CsAuI2Br2 (space group P21/c) / r²SCAN+rVV10 / nearest-neighbour Au–Br distance: 2.46 Å / nearest-neighbour Au–I distance: 2.66 Å / nearest-neighbour Cs–Br distance: 3.63 Å
LaH2I3 (space group C2/m) / r²SCAN+rVV10 / shortest H–H bond length: 0.75 Å / nearest-neighbour La–I distance: 3.18 Å
Li6CuCl8 (space group I4/mmm) / r²SCAN / nearest-neighbour Cu–Cl distance: 2.29 Å / nearest-neighbour Li–Cl distance: 2.50 Å
Mg₂Na₂IO₆ (space group No. 12) / r²SCAN / nearest-neighbour I–O distance: 2.01 Å / nearest-neighbour Mg–O distance: 2.09 Å / nearest-neighbour Na–O distance: 2.41 Å
SnAgSeS (space group No. 99) / r²SCAN+rVV10 / nearest-neighbour Sn–S distance: 2.44 Å / nearest-neighbour Ag–S distance: 2.74 Å / nearest-neighbour Ag–Se distance: 2.78 Å
Rh₃YbC (space group No. 221) / r²SCAN / nearest-neighbour Rh–C distance: 2.07 Å / nearest-neighbour Yb–Rh distance: 2.92 Å
TcBa₂KO₆ (space group No. 14) / r²SCAN / nearest-neighbour Tc–O distance: 1.88 Å / nearest-neighbour K–O distance: 2.56 Å / nearest-neighbour Ba–O distance: 2.64 Å
Ga₃InTi₅ (space group No. 193) / r²SCAN / nearest-neighbour Ti–Ga distance: 2.55 Å / shortest In–In bond length: 2.75 Å / shortest Ti–Ti bond length: 2.75 Å
Al₅Rh₄Zr (space group No. 123) / r²SCAN / nearest-neighbour Rh–Al distance: 2.57 Å / nearest-neighbour Zr–Al distance: 2.98 Å
AgSn2SeS3 (space group R-3m) / r²SCAN+rVV10 / nearest-neighbour Ag–S distance: 2.46 Å / nearest-neighbour Sn–S distance: 2.61 Å / nearest-neighbour Ag–Se distance: 2.73 Å
Pd₆VSc (space group No. 123) / r²SCAN / shortest Pd–Pd bond length: 2.73 Å / nearest-neighbour V–Pd distance: 2.73 Å / nearest-neighbour Sc–Pd distance: 2.77 Å
Zn₃CoY₁₀ (space group No. 194) / r²SCAN / nearest-neighbour Y–Co distance: 2.69 Å / nearest-neighbour Y–Zn distance: 3.03 Å
CsHfON (space group Pca21) / r²SCAN / nearest-neighbour Hf–O distance: 1.90 Å / nearest-neighbour Hf–N distance: 2.06 Å / nearest-neighbour Cs–O distance: 3.05 Å
Y₂CaGeC (space group No. 123) / r²SCAN / nearest-neighbour Ca–C distance: 2.42 Å / nearest-neighbour Y–C distance: 2.42 Å / nearest-neighbour Y–Ge distance: 3.42 Å
Fe₆Sc₁₂Sb (space group No. 204) / r²SCAN / shortest Fe–Fe bond length: 2.13 Å / nearest-neighbour Sc–Fe distance: 2.52 Å / nearest-neighbour Sc–Sb distance: 3.22 Å
ZnGeTeO₆ (space group No. 163) / r²SCAN / nearest-neighbour Ge–O distance: 1.90 Å / nearest-neighbour Te–O distance: 1.93 Å / nearest-neighbour Zn–O distance: 2.16 Å
MnPt4 (space group C2/m) / r²SCAN / nearest-neighbour Mn–Pt distance: 2.73 Å / shortest Pt–Pt bond length: 2.73 Å
Co₃CrHf₂ (space group No. 166) / r²SCAN / shortest Co–Co bond length: 2.47 Å / nearest-neighbour Cr–Co distance: 2.47 Å / nearest-neighbour Hf–Cr distance: 2.89 Å
Fe₃Mn₂Li₅O₁₀ (space group No. 2) / r²SCAN+U / nearest-neighbour Mn–O distance: 1.85 Å / nearest-neighbour Fe–O distance: 1.94 Å / nearest-neighbour Li–O distance: 1.95 Å
EuCa₃I₈ (space group No. 166) / r²SCAN+rVV10 / nearest-neighbour Ca–I distance: 3.13 Å / nearest-neighbour Eu–I distance: 3.22 Å
AlAg₄La (space group No. 65) / r²SCAN / nearest-neighbour Ag–Al distance: 2.74 Å / nearest-neighbour La–Ag distance: 3.22 Å
Ir₂La₄F (space group No. 227) / r²SCAN / nearest-neighbour La–F distance: 2.64 Å / nearest-neighbour La–Ir distance: 2.88 Å
FrCrF4 (space group P-62m) / r²SCAN+U / nearest-neighbour Cr–F distance: 1.86 Å / nearest-neighbour Fr–F distance: 3.20 Å
Bi₂InY (space group No. 123) / r²SCAN+rVV10 / shortest Bi–Bi bond length: 3.13 Å / nearest-neighbour Y–In distance: 3.27 Å
Eu₂GeO₅ (space group No. 15) / r²SCAN / nearest-neighbour Ge–O distance: 1.74 Å / nearest-neighbour Eu–O distance: 2.26 Å
Zn₄Ni₅Ti (space group No. 123) / r²SCAN / nearest-neighbour Ni–Zn distance: 2.48 Å / nearest-neighbour Ti–Ni distance: 2.60 Å
Ga₂PdYb (space group No. 63) / r²SCAN / shortest Ga–Ga bond length: 2.60 Å / nearest-neighbour Pd–Ga distance: 2.63 Å / nearest-neighbour Yb–Pd distance: 2.88 Å
Al₅Ga₃ (space group No. 69) / r²SCAN / nearest-neighbour Ga–Al distance: 2.82 Å / shortest Al–Al bond length: 2.83 Å
Al₅Ir₄Ta (space group No. 123) / r²SCAN / nearest-neighbour Ir–Al distance: 2.58 Å / nearest-neighbour Ta–Al distance: 2.85 Å
BiAgTl₂Br₆ (space group No. 14) / r²SCAN+rVV10 / nearest-neighbour Ag–Br distance: 2.81 Å / nearest-neighbour Bi–Br distance: 2.86 Å / nearest-neighbour Tl–Br distance: 3.29 Å
Fe₄Y₂Ba₆O₁₅ (space group No. 13) / r²SCAN+U / nearest-neighbour Fe–O distance: 1.84 Å / nearest-neighbour Y–O distance: 2.23 Å / nearest-neighbour Ba–O distance: 2.53 Å
Mg4Pd2InAl (space group P-6m2) / r²SCAN / nearest-neighbour Pd–Al distance: 2.61 Å / nearest-neighbour Pd–In distance: 2.61 Å / nearest-neighbour Mg–Pd distance: 2.79 Å